Calculated properties

Within HSE06 on r2SCAN geometries, an O atom (bonded to 2 In and 1 Zn at 1.93 to 2.12 Å) (the higher in coupling of 2 such) in amorphous In-Zn oxide (In:Zn = 2:1) (defect-free, quenched sample 8) (remark: such values missed their lab check; a learned potential made the glass) is found to have a C_Q (e²qQ/h) of ¹⁷O of 5.07 MHz. Within DFT-r2SCAN, an In atom (bonded to 5 O; to 4 O without the defect; 2.99 Å from the defect) at an O vacancy with one H 3.9 Å away (charge -1; as H on metal; the missing O was bonded to 1 In and 3 Zn; the metals nearest to the vacant site are In at 1.7 Å, Zn at 1.8 Å, In at 2.4 Å, In at 2.5 Å and Zn at 3.2 Å) in amorphous In-Zn oxide (In:Zn = 1:2) (remark: such values missed their lab check, which had only other elements; a learned potential made the glass; it may ionize in a larger cell; metals trap two of the electrons, and in HSE06 such forms are almost never as stable as charge +1; includes a lasting rearrangement of the glass; the sign means little, as η is near 1) is found to have a ¹¹⁵In nuclear quadrupole coupling constant (C_Q) of 259 MHz and a quadrupolar asymmetry parameter ηQ of 1. Within r2SCAN+rVV10, a surface C atom (bonded to 3 Si, and to Si of the adsorbate; 0.1 Å above the adsorbate-free surface's top heavy atom) beside reacted SiMe3(NMe2) (split into C4H12NSi (on C and Si) and CH3 (on Si)) on clean (11-20) surface of the 4H polytype of SiC (surface coverage 0.93 nm⁻²) (remark: other products may be lower) is found to have a smallest bond length d(C–Si) of 1.84 Å, a largest bonded C–Si distance of 1.95 Å and a substrate–adsorbate bond distance d(C–Si) of 1.88 Å. The reaction SnH3* + H* → SnH2* + H2(g) (elimination from an adsorbed fragment; the group's H leaves with the other site's H) at two bonded surface atoms (Si-SnH3 and Si-H) on Si(110) slab with the remaining surface sites capped by H atoms (simulation cell of area 1.25 nm²) was studied in HSE06-D3(BJ)//r2SCAN+rVV10 (remark: not checked against measurements), where its ΔE_rxn,sep at the best site found equals 1.40 eV. Within rev-vdW-DF2, the reaction Rh(CH3)(PF3)2* → Rh(PF3)2* + CH3* on Rh(100) (remark: this method missed its lab check; a bond is so stretched that an adsorbate may be little more than its pieces; the barrier may be far too high, as the path may not begin at the reactant's lowest pose) is found to have an ETS − EIS, with the adsorbed reactant as initial state of 0.33 eV. A Ga atom (bonded to 5 O; 3.21 Å from the defect) at an O vacancy (charge 0; the missing O was bonded to 2 Ga and 1 Zn; nearest metals Zn at 1.6 Å, Ga at 1.7 Å, Ga at 1.7 Å, Ga at 3.2 Å and Ga at 3.7 Å) in a-Ga-Zn-O (cation ratio Ga:Zn = 5:1) was studied in HSE06 on r2SCAN geometries (remark: such values missed their lab check; a learned potential made the glass), where its C_Q(⁷¹Ga) equals 9.1 MHz. Within rev-vdW-DF2, an ordered monolayer of the alcohol C12H26O (R-OH → RO* + ½ H2, R = dodecyl) on clean NiAl(110) (3.46 molecules per square nanometre, with 2 in the computational cell) (remark: this kind of calculation missed its lab check; such tilts were far too large) is found to have an average cant angle of the tails, measured from the surface normal of 50.5 deg. Within rev-vdW-DF2, the reaction CH2CH(CH2)O* + O* → CH2CH(CH)O* + OH* on Pt(111) (remark: not checked against measurements) is found to have a reaction energy relative to isolated adsorbed species, without coadsorbate interactions of 0.58 eV. Iron incorporated on the gold sublattice in cubic Al2Au (Fm-3m) was studied in optB86b-vdW on r2SCAN geometries (remark: not checked against measurements), where its heat of solution of iron (references: bulk Fe and bulk Au) equals 1.13 eV. Within LAK with a full core hole on r2SCAN geometries, an O atom (neighbours Ga at 1.83 Å (which has 4 O), In at 2.14 Å (6 O), Zn at 2.15 Å (4 O), In at 2.59 Å (5 O)) in amorphous InGaZnO4 of low density (5.53 g/cm³) (defect-free, quenched sample 7, 1 eV broadening, energy scale calibrated to ZnO's measured peak) (remark: not checked against measurements; a learned potential made the glass) is found to have an O K-edge absorption cross section at the 1st of 3 peaks of 0.98 Mb, an O K-edge absorption cross section at the 2nd of 3 peaks of 0.93 Mb and a σ_abs at the 3rd of 3 O K-edge peaks of 0.34 Mb. Within PBEsol on HSE06 geometries, Co on Ti's site in rutile TiO2 (P42/mnm) (charge -1, spin 2, about D2h symmetry, nucleus: Ti with 6 O at 1.94 to 1.99 Å, 3.55 Å from the atom with the most spin, mean of 4 alike) (remark: the ground state is unsure) is found to have a Voronoi spin population of the atom of 0.019 electrons. Within DFT-r2SCAN, an O atom (bonded to 3 In; 3.77 Å from the defect) at interstitial H (charge +1; as a hydroxyl; nearest metals Ga at 2.4 Å, In at 2.6 Å, Zn at 2.9 Å, In at 3.1 Å and In at 3.2 Å) in amorphous In-Ga-Zn oxide (In:Ga:Zn = 5:1:6) (remark: not checked against measurements; a learned potential made the glass; without the cell's charged background, about 0.2 eV higher per unit of positive charge; with the core hole its sign may differ) is found to have an initial-state oxygen 1s core-electron binding energy minus its mean value in the film without defects of -0.07 eV and an initial-state ΔBE(O 1s) vs. the same atom without the defect of 0.03 eV. H adatom on Al/Rh-terminated RhAl(110) with 5.9 AlCl per nm² preadsorbed (A = 1.01 nm²) was studied in RPBE//rev-vdW-DF2 (remark: the same calculation in rev-vdW-DF2 missed its lab check on clean surfaces), where its ΔE_form, H2(g) reference equals 0.16 eV and its ΔΔE_ads vs. clean surface (positive = weaker binding) equals 0.53 eV. Within PBEsol on HSE06 geometries, nickel incorporated on the tin sublattice in cassiterite (SnO2) (charge -2, spin 1, about D2h symmetry, nucleus: O with 2 Sn at 1.99 to 2.01 Å and 1 Ni at 2.09 Å, 2.09 Å from the atom with the most spin, mean of 4 alike) (remark: not a gapped ground state in this method) is found to have an isotropic hyperfine interaction with the oxygen-17 nucleus of -21.3 MHz, an anisotropic ¹⁷O hyperfine coupling constant b (A∥ = a + 2b) of -6.14 MHz, a ¹⁷O NQCC of 6.31 MHz and a Voronoi spin population of the atom of 0.076 electrons. Sc(Me-amd)3 adsorbed on Al/Sc-terminated Al3Sc(111) precovered with 2.0 Me-amd per nm² (2.03 nm² cell, Me-amd: N,N'-dimethylacetamidinate) was studied in rev-vdW-DF2 (remark: this method missed its lab check on clean surfaces; it binds differently on the clean surface), where its ΔΔE_ads vs. clean surface (positive = weaker binding) equals 1.83 eV. Within rev-vdW-DF2, ruthenium cluster (6 atoms) on α-phase Al2O3(0001) (fluorinated, 15.3 μ-F per nm²) (most stable configuration found, no reaction with the surface) (remark: the same calculation in r2SCAN+rVV10 missed its lab check) is found to have an Eb/n relative to isolated adatoms (positive = attractive) of 3.79 eV, an energy to remove one atom from the cluster as an isolated adatom of 5.13 eV, a formation energy per atom with respect to bulk metal of 3.25 eV, an average binding energy per atom of the supported cluster, free-atom reference (positive = bound) of 3.91 eV, a fragmentation energy into adsorbed clusters of 4 and 2 atoms of 5.97 eV and a fragmentation energy into adsorbed clusters of 3 and 3 atoms of 6.94 eV.